With RPBE ΔSCF on r²SCAN+rVV10 geometries, we obtain for a C atom (in C10H14CuO4; bonded to H and 2 C, and to Mo of the surface) of the adsorbed product of the step Cu(acac)2 → Cu(acac)* + acac* on bare Mo(110) slab (coverage 0.89 per nm²) (remark: not checked against measurements; the product may have lower forms) a ΔE_B(C 1s) relative to C bound to 4 H in CH₄(g), with the adsorbate-free work function φ added to the Fermi-referenced E_B of -2.22 eV.
With PBEsol ΔSCF on r²SCAN+rVV10 geometries, we obtain for a C atom (in C3H10N, which has no bond to the surface; bonded to 2 H, N and C) of reacted HNEtMe (turned into C3H10N (with H from the slab, with no bond to the surface)) on amorphous SiO₂ with a surface OH density of 4.1 nm⁻² (coverage 0.69 per nm²) (remark: not checked against measurements; one small patch, and a learned potential made the glass; the surface is metastable, as it has a lower form; other products may be lower) a core-level C 1s binding-energy shift (relative to C bonded to 2 H, N and C in gaseous HNEtMe) of 0.68 eV.
Calculations on a C atom (bonded to 3 H and C; one of 2 alike) of intact adsorbed AlMe2(OiPr) on bare Ir(111) (coverage 0.98 per nm²) with PBEsol ΔSCF on r²SCAN+rVV10 geometries (remark: not checked against measurements; partly dissociated, with a bond stretched by over 18%) yield a core-level C 1s binding-energy shift (relative to C bonded to 3 H and C in gaseous AlMe2(OiPr), after adding the adsorbate-free surface's work function) of -0.38 eV.
With RPBE ΔSCF on r²SCAN+rVV10 geometries, we obtain for a C atom (bonded to 3 H and C) of intact adsorbed BuOH on bare Ru(0001) slab (coverage 0.99 per nm²) (remark: not checked against measurements) a core-level C 1s binding-energy shift (relative to C bonded to 3 H and C in gaseous BuOH, after adding the adsorbate-free surface's work function) of -1.09 eV.